Calculated properties

formula, symmetry, system, theory, hydrolysis energy (forming PH3) [eV per H₂O]
LaCuZnP2, "P3m1, No. 156", anion: P, r²SCAN, -1.29